{"formula": "S at the coincidence interface of Mo(110) with TiN(001)", "case": "one solute atom per 0.84 nm², matched at 12:10 surface cells, rotated by 26.2°, TiN strained by -1.9% and -4.1%", "xc": "RPBE", "remark": "not checked against measurements; an idealized interface, with no sites tried inside the TiN", "segregation energy from a substitutional site in bulk Mo (negative if bound) (most stable site) [eV]": -3.12}
{"formula": "surface scission of the Ni–CH₃N(CH₂)CH₂CH₂N(CH₃)CH₃ bond, Ni(CH₃N(CH₂)CH₂CH₂N(CH₃)CH₃)* → Ni* + CH₃N(CH₂)CH₂CH₂N(CH₃)CH₃*, on NiSi(111) with mixed Ni/Si termination", "xc": "harmonic transition-state theory on r²SCAN+rVV10//rev-vdW-DF2", "remark": "the same calculation in rev-vdW-DF2 missed its lab check on barriers; the surface itself rearranges", "log10 of the forward rate constant in s⁻¹ (200 °C)": 3.6, "log10 of the forward rate constant in s⁻¹ (300 °C)": 5.1, "log10 of the forward rate constant in s⁻¹ (400 °C)": 6.2}
{"formula": "Si at the coincidence interface of Ir(111) with Ti-terminated TiN(111)", "case": "one solute atom per 1.02 nm², matched at 16:13 surface cells, rotated by 13.9°, TiN strained by 0.8% and 0.8%", "xc": "r2SCAN", "remark": "not checked against measurements; an idealized interface, with no sites tried inside the TiN", "segregation energy from a substitutional site in bulk Ir (negative if bound) (most stable site) [eV]": -0.07}
{"formula": "aqueous [Mg(C6H5O7)(H2O)3]⁻", "case": "octahedral, singlet, ligand bound by 1 alcohol OH and 2 carboxyl O, protonated at coordinated alcohol O; ligand, in any protonation state: citrate", "xc": "B3LYP-D4/C-PCM with 12 explicit outer waters", "mean bond length from Mg to the ligand's carboxyl O [Å]": 2.076, "mean bond length from Mg to the ligand's alcohol OH [Å]": 2.119, "mean bond length from Mg to water [Å]": 2.074, "number of hydrogen bonds donated to the outer waters": 6, "number of hydrogen bonds accepted from the outer waters": 9}
{"formula": "clean Pt(111)", "case": "reaction Hf(NMe2)4 → C8H23HfN4* + H* (by C-H scission; Hf(NMe2)4 = tetrakis(dimethylamido)hafnium) at a full inhibitor layer of acetylacetone (enol) (bound by Hacac → C5H7O2* + ½ H2; 2.4 per nm²), supercell area 1.67 nm², p_gas = 10 Pa", "xc": "transition-state theory on r²SCAN+rVV10", "remark": "not checked against measurements; assumes that the H is carried off; with estimated vibrations", "log10 of the net rate per site in s⁻¹, ignoring competing reactions (150 °C)": -1.5, "log10 of the net rate per site in s⁻¹, ignoring competing reactions (250 °C)": -2.4, "log10 of the net rate per site in s⁻¹, ignoring competing reactions (350 °C)": -2.9}
{"formula": "beta-Si₃N₄", "case": "complex of P at the Si position and P at the Si position (PSi–PSi), charge -2, C1 symmetry, local vibrational mode: the 3rd highest of 4 found about its light atoms, in a phonon gap", "xc": "PBEsol at r²SCAN's lattice", "remark": "its lab check passed, but had no case like this; further local modes may be missing", "harmonic wavenumber [cm-1]": 790}
{"formula": "reaction in water from reactants H₃PO₄ and SiH(OH)(SiH₃)₂ to products H₂O and P(O)(OH)₂(OSiH(SiH₃)₂)", "case": "pure water as a continuum only, non-dissociated solutes at 1 mol/L", "xc": "LC-ωPBE-D3(BJ)/SMD//B3LYP-D4", "remark": "checked against only a few measurements", "Gibbs energy of reaction at 25 °C [kJ/mol]": -1.8}
{"formula": "clean Mo(110)", "case": "reaction C5H13O2Si* → C3H7* + C2H6O2Si* at a full inhibitor layer of trimethoxy(propyl)silane (bound by Si(nPr)(OMe)3 → SiC5H13O2* + CH2O* + ½ H2; 2.0 per nm²), supercell area of 1.54 nm²", "xc": "transition-state theory on optB88-vdW//r²SCAN+rVV10", "remark": "r2SCAN+rVV10 missed its lab check on layers' densities and losses; a higher saddle may lie on the way; other bonds change too; the products may lie far above their lowest places", "log10 of the reverse rate constant in s⁻¹ (250 °C)": 8.5}
{"formula": "*SiBrCH₃ → *CH₃ + *SiBr on the Si-terminated (111) facet of C54-TiSi₂", "xc": "harmonic transition-state theory on r²SCAN+rVV10//rev-vdW-DF2", "remark": "the same calculation in rev-vdW-DF2 missed its lab check on barriers; a lower minimum than the products' lies just after the saddle", "log10 of the backward rate constant in s⁻¹ (300 °C, per site at unit coverages)": 3.9}
{"formula": "the transition state of the gas-phase addition MoO2I2 + CH3OH → MoO(CH3O)(OH)I2", "case": "singlet path", "xc": "ωB97X-D3(BJ)", "magnitude of the imaginary frequency [cm-1]": 1327, "total Hirshfeld charge on the first reactant's atoms [e]": -0.01}
{"formula": "F-terminated α-Al₂O₃(0001) (15.3 F/nm²)", "case": "reaction Al* + 3 F* + H2O(g) → Al vacancy + AlF2(OH)(g) + HF(g) at a top Al atom (originally bonded to 3 O and 3 F), cell area 1.37 nm²", "xc": "RPBE//r²SCAN+rVV10", "remark": "r2SCAN+rVV10 missed its lab check on which materials etch", "overall reaction energy per atom removed [eV]": 2.91}
{"formula": "a-InGaZnO₄ (cooling rate 270 K/ps)", "case": "In atom (bonded to 6 O; 3.86 Å from the defect) at an O vacancy (charge 0; the missing O was bonded to 1 In, 1 Ga and 2 Zn; nearest metals Ga at 1.5 Å, Zn at 1.8 Å, In at 2.3 Å, Zn at 2.6 Å and Ga at 3.4 Å)", "xc": "HSE06 on r²SCAN geometries", "remark": "such values missed their lab check, which had only other elements; a learned potential made the glass; the structure isn't a minimum in HSE06; includes a lasting rearrangement of the glass", "quadrupole coupling C_Q of ¹¹⁵In [MHz]": 149}
{"formula": "amorphous HfAl₂O₅ with one added Cu atom", "case": "midgap Fermi level", "xc": "HSE06 on r²SCAN geometries", "remark": "not checked against measurements; a learned potential made the glass", "most stable charge state [e]": 1}
{"formula": "reaction Co(tmeda)Cl2* + SiCl3* → Co(tmeda)Cl* + SiCl4* on Si-terminated CoSi2(111)", "case": "tmeda: tetramethylethylenediamine", "xc": "harmonic transition-state theory on RPBE//rev-vdW-DF2", "remark": "close to its periodic image, so may depend on the cell's size; further bonds break past the saddle", "log10 of the forward rate constant in s⁻¹ (200 °C, per site at unit coverages)": 3.0, "log10 of the forward rate constant in s⁻¹ (300 °C, per site at unit coverages)": 4.4, "log10 of the forward rate constant in s⁻¹ (400 °C, per site at unit coverages)": 5.4, "log10 of the backward rate constant in s⁻¹ (300 °C, per site at unit coverages)": 6.0}
{"formula": "niobium telluride NbTe₄", "sg": "P4/mcc", "case": "r2SCAN-optimized geometry", "xc": "HSE06 + Boltzmann transport with a constant mean free path", "remark": "the same calculation in r2SCAN missed its lab check; without dispersion, so weakly bound layers or chains may lie too far apart; so anisotropic that a polycrystal's value can lie far from the mean", "apparent carrier density from the size of the mean Hall coefficient at 295 K [×10²² cm⁻³]": 0.396, "Hall mobility at 295 K per nm of mean free path [cm²/(V s)]": 3.69}
{"formula": "R3m-phase InGaZnO₄ doped on the Ga site at Sb/(Sb + Ga) = 11.1 at.% (1.4×10²¹ Sb atoms/cm³)", "case": "Ga/Zn layer-ordered crystal, periodic neutral dopants, pristine r2SCAN cell, no SOC", "xc": "TASK on r²SCAN geometries", "remark": "not checked against measurements; one dopant per cell can't show mixed charge states", "number of free carriers per dopant in the host's bands": 0.00}
{"formula": "Al(CH3CH(CH2)CH3)2(CH3) adsorbed on Al-terminated γ-TiAl(110)", "xc": "optB88-vdW//rev-vdW-DF2", "remark": "the same calculation in rev-vdW-DF2 missed its lab check", "adsorption energy (negative if bound) [eV]": -1.23, "formation energy (against Al(s), CH4(g) and H2(g)) [eV]": 4.44}
{"formula": "Mn at the Σ9 (114)[1-10] symmetric tilt grain boundary in fcc Cu", "case": "one solute atom per 1.08 nm²", "xc": "r2SCAN", "remark": "only its sign was checked against measurements", "Rice-Wang change in the work of separation per solute atom (negative if embrittling) (solute left where the cleavage finds it) [eV]": 0.08, "change in the work of separation per area (solute left where the cleavage finds it) [J/m²]": 0.01}
{"formula": "Mo on Al(111) in pseudomorphic registry", "xc": "rev-vdW-DF2", "remark": "the same calculation in r2SCAN+rVV10 missed its lab check on wetting", "energy per atom to add monolayer 1 from the unstrained bulk metal (negative if it wets) [eV]": 1.03, "energy per atom to add monolayer 2 from the unstrained bulk metal [eV]": 0.08, "energy per atom to add monolayer 3 from the unstrained bulk metal [eV]": 0.34, "change in surface energy from the first monolayer, against the bulk metal [J/m²]": 2.34, "binding energy per atom of the first monolayer against free atoms (positive if bound) [eV]": 5.73, "energy per atom to bury the first monolayer under the substrate's top layer [eV]": -1.07}
{"formula": "otherwise clean silicon (001) surface with (2×1) terraces separated by rebonded SB steps", "case": "reaction H* + H* → H2(g) (recombinative desorption) at two neighbouring rebonded atoms at a step's foot (Ge-H and Ge-H), surface supercell of 4.73 nm²", "xc": "transition-state theory on RPBE//r²SCAN+rVV10", "remark": "r2SCAN+rVV10 missed its lab check on barriers; a structure isn't fully relaxed; the steps were kept buckled, though a level form with spins is lower in some methods", "log10 of the rate constant of crossing the barrier in s⁻¹ (400 °C)": 3.7, "log10 of the rate constant of crossing the barrier in s⁻¹ (600 °C)": 5.9, "log10 of the rate constant of crossing the barrier in s⁻¹ (800 °C)": 7.3, "log10 of the rate constant of crossing the barrier in s⁻¹ (1000 °C)": 8.2}
{"formula": "gas-phase dissociative electron attachment e⁻ + Ru(OMe) → Ru + OCH3⁻", "xc": "CCSD(T)//ωB97X-D3(BJ)", "remark": "not checked against measurements; an atom's spin-orbit lowering may be too small", "thermochemical threshold energy at 0 K [eV]": 1.25}
{"formula": "methylated amorphous SiO₂ with 2.8 Si-CH₃/nm² and 1.4 OH/nm² (model of SiOCH)", "case": "bis(ethylcyclopentadienyl)ruthenium adsorbed on a full inhibitor layer of butanoic acid (bound by nPrCOOH + OH* → C4H7O2* + H2O; 0.7 per nm²), supercell area 1.45 nm², p_gas = 10 Pa", "xc": "transition-state theory on HSE06-D3(BJ)//r²SCAN+rVV10", "remark": "not checked against measurements; one patch of a glass that a learned potential made; the slab may have a lower form; with estimated vibrations", "log10 of the equilibrium fractional coverage by the intact molecule, ignoring reactions (250 °C)": -7.7}
{"formula": "Ta(NH₂)I* → Ta(HI)(NH)* on the N-terminated ε-TaN(10-11) surface", "xc": "r²SCAN+rVV10//rev-vdW-DF2", "remark": "this method puts whole depositions too far uphill", "reaction energy (each species adsorbed separately) [eV]": 1.93}
{"formula": "Si(100)-(2×1), with one Cl on each dimer atom versus amorphous SiO2 with 4.1 OH per nm²", "case": "initial uptake of (tert-butyl)phosphine with no inhibitor, precursor at 10 Pa", "xc": "transition-state theory on HSE06-D3(BJ)//r²SCAN+rVV10 (no better than guessing on published processes)", "remark": "r2SCAN+rVV10 missed its lab check on sticking probabilities; first steps on ideal surfaces, not a film's selectivity; one patch of a glass that a learned potential made; the limits are for a further step that takes 1 s or no time; the slab has a lower form; this approach missed its lab check on selectivity; uptake on Cl-terminated Si is rough; uptake on SiO2 may be too low", "lower limit of log10 of the uptake rate on Cl-terminated Si over that on SiO2 (400 °C)": 6.9, "lower limit of log10 of the uptake rate on Cl-terminated Si over that on SiO2 (500 °C)": 6.0, "lower limit of log10 of the uptake rate on Cl-terminated Si over that on SiO2 (600 °C)": 5.3, "upper limit of log10 of the uptake rate on Cl-terminated Si over that on SiO2 (400 °C)": 9.3, "upper limit of log10 of the uptake rate on Cl-terminated Si over that on SiO2 (500 °C)": 8.1, "upper limit of log10 of the uptake rate on Cl-terminated Si over that on SiO2 (600 °C)": 7.1}